DFT results

PET-OMat-S (machine-learned potential) predicts that an Ag atom occupying a Cu lattice site (Ag_{Cu}) in Ca₂LaCu (P4mm, No. 99) (1 in every 8 substituted) has a substitution energy E_sub of -0.32 eV. SevenNet-l3i5+D3(BJ) (machine-learned potential) gives Pb substituting for In (site 6 of 6) in In6GaAs7 (Cm) (1 in 18) a substitution energy E_sub of 0.80 eV. r2SCAN+SOC gives a Ca atom occupying a Pd lattice site (Ca_{Pd}) in delta-Pd₂Al₃ (1 in every 18 substituted) (remark: doubtful: it includes the strain energy of another functional's geometry) a substitution energy E_sub of 3.86 eV. DFT-HSE06 gives a Na atom occupying a Zr lattice site (Na_{Zr}) in MgZr₂ (C2/m, No. 12) (1 in every 24 substituted) a substitution energy E_sub of 1.67 eV. BEEF-vdW gives a Ta atom occupying a Mo lattice site (Ta_{Mo}) in beta-molybdenum digermanide (I4/mmm, No. 139) (1 in every 9 substituted) (remark: doubtful: it includes the strain energy of another functional's geometry) a substitution energy E_sub of 0.04 eV. DFT-HSE06 predicts that a Ga atom occupying a Be lattice site (Ga_{Be}) in BeCdSe₂ (I4̄2d, No. 122) (1 in every 8 substituted) (remark: doubtful: it includes the strain energy of another functional's geometry) has a substitution energy E_sub of 1.99 eV. AM05 gives a Ga atom occupying an In lattice site (Ga_{In}) (4-fold site) in ScIn₂S₄ (Imma, No. 74) (1 in every 8 substituted) a substitution energy E_sub of -0.10 eV. r2SCAN+SOC predicts that Sn substituting for Pt in Pt3Bi2Se2 (I213) (1 in 12) (remark: doubtful: it includes the strain energy of another functional's geometry) has a substitution energy E_sub of 1.19 eV. r2SCAN+SOC gives a Te atom occupying an As lattice site (Te_{As}) in ordered BaAgAs₀.₅Sb₀.₅ (P6̄m2, No. 187) (1 in every 4 substituted) a substitution energy E_sub of -0.13 eV. DFT-PBEsol predicts that a Sn atom occupying a Si lattice site (Sn_{Si}) in ZnIn₂SiO₆ (R3̄, No. 148) (1 in every 4 substituted) has a substitution energy E_sub of 3.73 eV. rVV10 predicts that an Ag atom occupying a Sn lattice site (Ag_{Sn}) in α-tin monoxide (1 in every 16 substituted) has a substitution energy E_sub of 2.30 eV. DFT-PBEsol predicts that an Ag atom occupying a Ca lattice site (Ag_{Ca}) in calcium orthostannate (Pbam, No. 55) (1 in every 8 substituted) has a substitution energy E_sub of 6.69 eV. MACE-MPA-0 (machine-learned potential) predicts that a Cd atom occupying an Au lattice site (Cd_{Au}) in RbKAuAs (Ama2, No. 40) (1 in every 8 substituted) (remark: doubtful: it relaxed to a cell whose proportions differ from the given one's by over 8%) has a substitution energy E_sub of 0.68 eV. DFT (LDA) predicts that a Pb atom occupying a Mo lattice site (Pb_{Mo}) (8-fold site) in Mo₅Ge₃C (P6₃/mcm, No. 193) (1 in every 20 substituted) (remark: doubtful: it includes the strain energy of another functional's geometry) has a substitution energy E_sub of 3.56 eV. r2SCAN+SOC gives a Hf atom occupying a Ta lattice site (Hf_{Ta}) in zinc tantalate (P4₂/mnm, No. 136) (1 in every 8 substituted) (remark: doubtful: it includes the strain energy of another functional's geometry) a substitution energy E_sub of 0.97 eV. DFT-HSE06 predicts that a Na atom occupying a Ca lattice site (Na_{Ca}) (9-fold site) in Ca₅Cu₂Cd (Fmmm, No. 69) (1 in every 20 substituted) (remark: doubtful: it includes the strain energy of another functional's geometry) has a substitution energy E_sub of 0.57 eV.